{"formula": "zinc-blende CdS", "sg": "F-43m", "experiment": "band gap = 2.41 eV (cubic)", "xc": "PBE0", "theoretical VBM–CBM gap [eV]": 2.6}
{"formula": "anatase-type tin dioxide", "case": "using the ZrO2 cell parameters", "experiment": "SnO2 (phase not stated): band gap = 3.5 eV (approximate value, undoped n-type)", "xc": "DFT-LDA", "remark": "doubtful", "theoretical VBM–CBM gap [eV]": 1.3}
{"formula": "TiO2", "sg": "P42/nmc", "case": "on the lattice of HfO2", "experiment": "unstrained TiO2 (phase not stated): band gap = 3.1 eV (298 K)", "xc": "PBE0", "theoretical VBM–CBM gap [eV]": 3.9}
{"formula": "rhombohedral Nb3Mo3PtAl", "sg": "R3, No. 146", "xc": "r2SCAN meta-GGA", "theoretical VBM–CBM gap [eV]": 0.0}